Task: estimate the PBEsol result for a neutral missing B atom in beryllium tantalum vanadium boride Be2TaVB2 in P-6m2, #187 (supercell size: 24 atoms).
Answer: average outward displacement of the defect's nearest neighbors -0.086 Å and maximum host-atom displacement Δr_max 0.099 Å

Task: estimate the PBE result for a neutral Ru vacancy in KBa3Ru2O9 in P63/mmc (30-atom cell).
Answer: average outward displacement of the defect's nearest neighbors 0.337 Å and maximum host-atom displacement Δr_max 0.516 Å

Task: estimate the PBEsol result for a neutral missing O atom (next to 1 Ga and 3 In) in indium gallium aluminum oxide In2GaAlO6 in P-6m2, #187 (supercell size: 30 atoms).
Answer: average outward displacement of the defect's nearest neighbors -0.032 Å and maximum host-atom displacement Δr_max 0.154 Å

Q: What does r2SCAN give for a neutral Sb-on-Sn antisite defect (site 3 of 3) in silver copper tin antimonide Ag10Cu2Sn3Sb in Pm, #6 (supercell size: 32 atoms)?
A: The average outward displacement of the defect's nearest neighbors is 0.025 Å and the maximum host-atom displacement Δr_max is 0.046 Å.

Q: What does PBEsol give for a neutral F vacancy (site 3 of 4) in LuSc2F9 in Cmmm (24-atom cell)?
A: The average outward displacement of the defect's nearest neighbors is -0.008 Å and the maximum host-atom displacement Δr_max is 0.327 Å.

Q: What does PBEsol give for a neutral Mg-on-Zn antisite defect in magnesium zinc oxide MgZn2O3 in P-3m1, #164 (+3% biaxial strain in the (0001) plane (cubic {111}), 24-atom supercell)?
A: The average outward displacement of the defect's nearest neighbors is -0.016 Å and the maximum host-atom displacement Δr_max is 0.027 Å.

Task: estimate the r2SCAN result for a neutral Hg-on-Mg antisite in MgCdHgSe3 in P3m1 (24-atom cell).
Answer: average outward displacement of the defect's nearest neighbors 0.095 Å and maximum host-atom displacement Δr_max 0.133 Å

Q: What does r²SCAN+D3(BJ) give for a neutral Mo-on-Ti antisite in TiMoS2Se2 in P-6m2 (24-atom cell)?
A: The average outward displacement of the defect's nearest neighbors is -0.025 Å and the maximum host-atom displacement Δr_max is 0.032 Å.

Q: What does r2SCAN give for a neutral missing Ge atom (site 1 of 7) in ordered Ge0.875Sn0.125 in Pmn2_1, #31 (supercell size: 32 atoms)?
A: The average outward displacement of the defect's nearest neighbors is -0.474 Å and the maximum host-atom displacement Δr_max is 1.773 Å.

Q: What does PBE give for a neutral missing O atom in cubic strontium titanium oxide in Pm-3m, #221 (supercell size: 40 atoms)?
A: The average outward displacement of the defect's nearest neighbors is 0.082 Å and the maximum host-atom displacement Δr_max is 0.109 Å.

Task: estimate the PBEsol result for a neutral missing Si atom (site 3 of 4) in silicon dioxide (SiO2) in P1, #1 (supercell size: 24 atoms).
Answer: average outward displacement of the defect's nearest neighbors -0.093 Å and maximum host-atom displacement Δr_max 0.795 Å

Q: What does PBEsol give for a neutral In-on-Al antisite in Mg2InAl3O8 in R-3m (28-atom cell)?
A: The average outward displacement of the defect's nearest neighbors is 0.167 Å and the maximum host-atom displacement Δr_max is 0.197 Å.

Task: estimate the LDA result for a neutral In-on-Al antisite defect in indium aluminum antimonide In2AlSb3 in P3m1, #156 (supercell size: 24 atoms).
Answer: average outward displacement of the defect's nearest neighbors 0.105 Å and maximum host-atom displacement Δr_max 0.134 Å

Q: What does PBE give for a neutral missing In atom in molybdenum indium arsenide Mo6InAs in Pm-3, #200 (supercell size: 32 atoms)?
A: The average outward displacement of the defect's nearest neighbors is -0.119 Å and the maximum host-atom displacement Δr_max is 0.119 Å.

Task: estimate the PBE+D3(BJ) result for a neutral Se-on-Mo antisite in TaMoSe4 in P-6m2 (24-atom cell).
Answer: average outward displacement of the defect's nearest neighbors 0.099 Å and maximum host-atom displacement Δr_max 0.163 Å

Q: What does LDA give for a neutral missing C atom (next to 6 Ti) in niobium titanium carbide NbTi3C4 in R-3m, #166 (supercell size: 32 atoms)?
A: The average outward displacement of the defect's nearest neighbors is 0.083 Å and the maximum host-atom displacement Δr_max is 0.087 Å.

Q: What does PBE give for a neutral Al-on-In antisite defect (site 3 of 4) in scandium indium aluminum nitride ScIn4AlN6 in Cm, #8 (supercell size: 36 atoms)?
A: The average outward displacement of the defect's nearest neighbors is -0.219 Å and the maximum host-atom displacement Δr_max is 0.236 Å.

Task: estimate the PBEsol result for a neutral Ge-on-Si antisite defect (site 3 of 13) in Ge1 Si13 in Cm, #8 (supercell size: 42 atoms).
Answer: average outward displacement of the defect's nearest neighbors 0.035 Å and maximum host-atom displacement Δr_max 0.036 Å

Q: What does r2SCAN give for a neutral vacancy in hcp magnesium metal (supercell size: 36 atoms)?
A: The average outward displacement of the defect's nearest neighbors is -0.017 Å and the maximum host-atom displacement Δr_max is 0.022 Å.

Q: What does PBEsol give for a neutral Te-on-S antisite defect in Pb4 S1 Se2 Te1 in Pmm2, #25 (supercell size: 32 atoms)?
A: The average outward displacement of the defect's nearest neighbors is 0.136 Å and the maximum host-atom displacement Δr_max is 0.233 Å.

Q: What does PBEsol give for a neutral missing Al atom (3-fold site) in Al2 C1 S1 in R3m, #160 (supercell size: 28 atoms)?
A: The average outward displacement of the defect's nearest neighbors is 0.318 Å and the maximum host-atom displacement Δr_max is 0.318 Å.

Task: estimate the PBEsol result for a neutral missing B atom (site 2 of 4) in tantalum manganese boride TaMnB4 in R3m, #160 (24-atom supercell at +1% (0001) epitaxial strain).
Answer: average outward displacement of the defect's nearest neighbors 0.181 Å and maximum host-atom displacement Δr_max 0.195 Å

Q: What does PBEsol give for a neutral missing Si atom in nickel copper silicide NiCuSi in F-43m, #216 (supercell size: 24 atoms)?
A: The average outward displacement of the defect's nearest neighbors is -0.025 Å and the maximum host-atom displacement Δr_max is 0.028 Å.

Task: estimate the r2SCAN result for a neutral missing Ag atom (site 2 of 2) in silver aluminum gallium telluride Ag2AlGaTe4 in I-4, #82 (supercell size: 32 atoms).
Answer: average outward displacement of the defect's nearest neighbors -0.187 Å and maximum host-atom displacement Δr_max 0.203 Å

Task: estimate the PBE result for a neutral missing O atom (4-fold site) in polar orthorhombic hafnium dioxide in Pca2_1, #29 (supercell size: 24 atoms).
Answer: average outward displacement of the defect's nearest neighbors -0.008 Å and maximum host-atom displacement Δr_max 0.073 Å

Q: What does PBEsol give for a neutral Rh vacancy in Fe4RhCo3 in P4/mmm (32-atom cell)?
A: The average outward displacement of the defect's nearest neighbors is -0.156 Å and the maximum host-atom displacement Δr_max is 0.156 Å.

Task: estimate the PBEsol result for a neutral Ge-on-Si antisite defect (site 1 of 2) in ordered Ge0.5Si2.5N4 in I-4, #82 (supercell size: 28 atoms).
Answer: average outward displacement of the defect's nearest neighbors 0.087 Å and maximum host-atom displacement Δr_max 0.092 Å

Task: estimate the LDA result for a neutral Co-on-Ni antisite defect in Fe3Co2Ni intermetallic in P4/mmm, #123 (supercell size: 24 atoms).
Answer: average outward displacement of the defect's nearest neighbors -0.002 Å and maximum host-atom displacement Δr_max 0.023 Å

Q: What does PBEsol give for a neutral missing Al atom in Cu2Sb-type manganese aluminum germanide (supercell size: 24 atoms)?
A: The average outward displacement of the defect's nearest neighbors is -0.050 Å and the maximum host-atom displacement Δr_max is 0.127 Å.

Task: estimate the PBE result for a neutral missing N atom (next to 3 Ta and 3 W) in tantalum tungsten nitride TaW2N3 in P-6m2, #187 (supercell size: 24 atoms).
Answer: average outward displacement of the defect's nearest neighbors -0.019 Å and maximum host-atom displacement Δr_max 0.068 Å

Task: estimate the PBEsol result for a neutral missing Na atom in O3-NaRhO2 in R-3m, #166 (supercell size: 28 atoms).
Answer: average outward displacement of the defect's nearest neighbors 0.042 Å and maximum host-atom displacement Δr_max 0.086 Å

Task: estimate the rVV10 result for a neutral Te-on-W antisite defect (site 2 of 4) in ordered WSe0.25Te1.75 in Pm, #6 (supercell size: 24 atoms).
Answer: average outward displacement of the defect's nearest neighbors 0.328 Å and maximum host-atom displacement Δr_max 0.528 Å